DFT results

compound & symmetry & system & functional & specific surface energy [J m⁻²] \\
\hline
orthorhombic NdAg₆Zn₆ & Immm & (010) surface plane & DFT-r2SCAN & 1.0 \\
CaPd4Sb2 & P42/mnm & (101) surface & DFT-r2SCAN & 1.0 \\
Hf4TaRu5 & P4/mmm & (110) surface & DFT-r2SCAN & 2.4 \\
(11$\bar{2}$3)-oriented Pr$_{2}$Co$_{15}$Al$_{2}$ surface & R$\bar{3}$m, no. 166 & - & DFT-r2SCAN & 1.8 \\
(11$\bar{2}$0)-oriented Ti$_{5}$CuBi$_{3}$ surface & P6$_{3}$/mcm, no. 193 & - & r²SCAN+rVV10 & 1.4 \\
Y2TeS2 & Immm & (010) surface & r²SCAN+rVV10 & 0.6 \\
ZrTi3N4 & Cmmm & (201) surface & DFT-r2SCAN & 1.4 \\
(110)-oriented Ag$_{2}$BeSnTe$_{4}$ surface & I$\bar{4}$2m, no. 121 & - & r²SCAN+rVV10 & 0.4 \\